Relaxed structures from a DFT study of the reaction CO* → C* + O* on Al/Co-terminated CoAl(110) precovered with 6.6 CO per nm²

They can include metastable forms and reference structures, such as a clean host or a free molecule. Learned potentials proposed many of the starting structures, and made any amorphous part.

A slab (Al32C6Co32O6), relaxed in rev-vdW-DF2 with the first 32 atoms held:
76
Lattice="9.8332 0 0 -3.2777 9.2708 0 0 0 22.5" pbc="T T F"
Al 0 0 6
Co 2.458 0 6
Al 4.917 0 6
Co 7.375 0 6
Co -0.819 2.318 6
Al 1.639 2.318 6
Co 4.097 2.318 6
Al 6.555 2.318 6
Al -1.639 4.635 6
Co 0.819 4.635 6
Al 3.278 4.635 6
Co 5.736 4.635 6
Co -2.458 6.953 6
Al 0 6.953 6
Co 2.458 6.953 6
Al 4.917 6.953 6
Co 0.819 1.159 8.007
Al 3.278 1.159 8.007
Co 5.736 1.159 8.007
Al 8.194 1.159 8.007
Al 0 3.477 8.007
Co 2.458 3.477 8.007
Al 4.917 3.477 8.007
Co 7.375 3.477 8.007
Co -0.819 5.794 8.007
Al 1.639 5.794 8.007
Co 4.097 5.794 8.007
Al 6.555 5.794 8.007
Al -1.639 8.112 8.007
Co 0.819 8.112 8.007
Al 3.278 8.112 8.007
Co 5.736 8.112 8.007
Co 2.471 0 10.022
Al 4.931 0.02 10.007
Co -0.796 2.29 10.01
Al 1.639 2.318 10.007
Co 4.073 2.345 10.01
Al 6.555 2.318 9.999
Co 0.807 4.635 10.022
Al 3.27 4.641 10.012
Co 5.704 4.648 10.009
Al 8.18 4.615 10.007
Co 7.377 6.942 10.023
Al 0 6.953 10.012
Co 2.457 6.964 10.023
Al 4.917 6.953 10.007
Al -3.27 9.265 10.012
Co 4.13 9.259 10.009
Co 5.761 1.191 11.924
Co 7.351 3.445 11.923
Al 3.319 1.185 12.036
Al -0.041 3.45 12.036
Al 1.618 5.813 12.018
Al 6.546 5.753 12.037
Al -1.618 8.093 12.019
Al 3.287 8.153 12.037
Co 0.849 1.14 12.061
Al 8.172 1.178 12.13
Co 2.429 3.495 12.061
Al 4.939 3.458 12.13
Co -0.839 5.765 12.071
Co 4.079 5.806 12.06
Co 0.839 8.14 12.071
Co 5.755 8.1 12.06
C 1.026 1.035 13.798
C 2.252 3.603 13.798
C -0.951 5.617 13.802
C 4.036 5.829 13.808
C 5.801 8.076 13.808
C 0.952 8.284 13.802
O 1.169 0.954 14.944
O 2.11 3.685 14.944
O -1.012 5.541 14.958
O 4.007 5.846 14.965
O 5.833 8.059 14.965
O 1.014 8.358 14.958
